Calculated properties

Calculations on SiMe3(OMe) adsorbed on bare RuO2(110) (coverage 0.85 per nm², reacted: split into SiC3H9 (on O) and CH3O (on Ru), 1 Si-O bond opened) with rev-vdW-DF2 (remark: the same calculation in r2SCAN+rVV10 missed its lab check; other products may be lower) yield a reactive adsorption energy relative to the gas-phase molecule (negative = exothermic) of -2.18 eV.
Calculations on Gd-substituted GaN in the layered hexagonal phase, kept flat, with Gd at 50% cation-site occupancy (fully relaxed, single Ga24Gd24N48 SQS) with LDA (remark: not checked against measurements) yield a lattice constant a of 3.659 angstrom and a c of 4.846 angstrom.
Calculations on the reaction Ga-O + H2O → Ga-OH + H-O of one molecule with one Ga-O bond in vitreous Ga2O3 (a single 1.79 Å bond, picked for its low product energy, between the attacked Ga (bound to 4 O) and the leaving O (bound to 2 Ga, bond angle 103°)) with r2SCAN on r2SCAN+rVV10 geometries (remark: barely checked against measurements; a learned potential made the glass; other bonds change too; probably about 0.2 eV too low, to judge by coupled cluster on molecules; the search is unsure in glasses with a metal; the attacked bond doesn't fully break) yield a TS energy (relative to the isolated molecule and bare glass) of -0.14 eV.
Calculations on SiHCl(ads) → SiCl(ads) + H(ads) on Ni-terminated δ-Ni2Si(100) (axes b < a < c) with harmonic transition-state theory on RPBE//rev-vdW-DF2 yield a log10 k_f(200 °C) in s⁻¹ of 11.4, a log10 k_f(300 °C) in s⁻¹ of 11.8, a log10 k_f(400 °C) in s⁻¹ of 12.0 and a log10 of the site-normalized backward rate constant in s⁻¹ at unit coverages, 300 °C of 10.2.
With r2SCAN+rVV10, we obtain for a surface Co atom (bonded to 7 Si, and to B of the adsorbate; 0.6 Å below the adsorbate-free surface's top heavy atom) beside intact adsorbed BCl3 on pristine CoSi2(111) terminated by a complete Si–Co–Si triple layer (areal coverage of 0.91 per square nanometer) (remark: at best metastable, as a reacted form is lower) a shortest Co–Si bond of 2.25 angstrom, a longest Co-Si bond distance of 2.36 angstrom and a distance from surface Co to the bonded B atom of the adsorbate of 2.01 angstrom.
With r²SCAN, we obtain for an In atom (neighbours O at 2.09, 2.09, 2.14 and 2.30 Å; H at 1.84 Å; nearest metal Ga at 3.14 Å; 1.84 Å from the defect) at an O vacancy holding one H (charge -1; as H on metal; the missing O was bonded to 1 In, 2 Ga and 1 Zn; nearest metals Ga at 2.0 Å, Zn at 2.0 Å, Ga at 2.2 Å, In at 2.4 Å and Zn at 3.3 Å) in amorphous-phase InGaZnO4 (remark: not checked against measurements; a learned potential made the glass; it may ionize in a larger cell; metals trap two of the electrons, and in HSE06 such forms are almost never as stable as charge +1; without the cell's charged background, about 0.2 eV higher per unit of positive charge; with the core hole its sign may differ) an initial-state contribution to the In 1s binding energy shift from the average over In atoms in the defect-free film of -0.18 eV and an initial-state chemical shift of the In 1s XPS binding energy from the same atom's defect-free value of -0.19 eV.
Calculations on the gas-phase ion-pair formation e⁻ + Nb(NtBu)(NEt2) → Nb(NEt2)⁺ (rearranged) + NtBu⁻ + e⁻ with B2GP-PLYP-D3(BJ)//ωB97X-D3(BJ) (remark: not checked against measurements; a ground state's spin is unsure) yield a thermodynamic threshold (T = 0 K) of 10.83 eV.
Calculations on TiSi2 (titanium disilicide) (Fddd, #70) (C54 cell with b < a < c, [101] tension with full relaxation of lateral and shear stresses) with r²SCAN yield a [010] lateral strain at a longitudinal tensile strain of 1% of -0.1 %, a [010] lateral strain at a longitudinal tensile strain of 2.5% of -0.2 %, a [010] lateral strain at a longitudinal tensile strain of 5% of -0.5 %, a [010] lateral strain at a longitudinal tensile strain of 7.5% of -0.7 %, a [010] lateral strain at a longitudinal tensile strain of 10% of -1.0 % and a [010] lateral strain at a longitudinal tensile strain of 12.5% of -1.4 %.
With LAK with a full core hole on r2SCAN geometries, we obtain for the mean spectrum of 8 random O atoms in amorphous 3:1:2 indium-gallium-zinc oxide (sample 4, generated by quenching, no defect introduced, smeared by 1 eV, energy axis anchored to the peak position measured for ZnO) (remark: not checked against measurements; a learned potential made the glass) a peak absorption cross section at the oxygen K edge (1st peak out of 2) of 0.84 Mb and a peak absorption cross section at the oxygen K edge (2nd peak out of 2) of 0.73 Mb.
With harmonic transition-state theory on optB88-vdW//rev-vdW-DF2, we obtain for cyclo[CH(O)CH2CH2CHCHCH2CH2CH]_ad + O_ad → cyclo[C(O)CH2CH2CHCHCH2CH2CH]_ad + OH_ad on the (111) surface of Cu (remark: the same calculation in rev-vdW-DF2 missed its lab check on barriers) a log10 of the forward rate constant in site⁻¹ s⁻¹ at 200 °C and unit coverages of 5.2, a log10 of the forward rate constant in site⁻¹ s⁻¹ at 300 °C and unit coverages of 6.6, a log10 of the forward rate constant in site⁻¹ s⁻¹ at 400 °C and unit coverages of 7.7 and a log10 of the site-normalized backward rate constant in s⁻¹ at unit coverages, 300 °C of -2.0.
Calculations on SiBr3 adspecies on the Si termination of TaSi2(10-12) with rev-vdW-DF2 yield a net Bader charge of the adsorbate of -0.53 e, a ΔΦ (after minus before adsorption) at one adsorbate per 1.53 nm² of 0.20 eV and a top harmonic vibrational frequency of the adsorbed species of 397 1/cm.
With ωB97M-V/SMD//B3LYP-D4 with no outer waters, we obtain for the formation of [In(NO3)3(H2O)3] from [In(NO3)2(H2O)4]⁺ and NO3⁻ in aqueous solution with loss of H2O (ligand, in any protonation state: nitrate) (remark: this method missed its lab check; the method's mean absolute error on like measurements is 8.1 log units) a common logarithm of the equilibrium binding constant at 25 °C of 2.2 and a standard reaction free energy ΔG° at 25 °C of -12.7 kJ/mol.